DFT results

With r2SCAN, we obtain for the (110) surface of Mn2CoAl [F-43m] a WF of 4.77 eV.

Calculations on the LiCN (001) surface [Cmcm] with r2SCAN yield a WF of 2.79 eV.

With r2SCAN, we obtain for the tetragonal Cr2B (103) surface (without spin polarization) a WF of 4.52 eV. In experiments on Cr2B (Fddd), the work function is 2.46 eV (extrapolated to 0 K from linear high-temperature dependence).

With r2SCAN, we obtain for the Mn4N3 (100) surface [I4/mmm] a WF of 3.51 eV.

With r2SCAN, we obtain for the SnInV6 (011) surface [Pmma] a WF of 4.44 eV.

Calculations on the Co2ReWB2 (120) surface [Pmn21] (without spin polarization) with r2SCAN yield a WF of 5.11 eV.

With r2SCAN, we obtain for the (11-20) surface of D019 Fe3Sn [P63/mmc] a WF of 4.15 eV.

With r2SCAN, we obtain for the NbMnN (001) surface [P4/nmm] a WF of 3.48 eV.